DFT results

[mBEEF] HgSc4As4Se [R3m]: hole eff. mass (directional harmonic avg.) = 0.651 m₀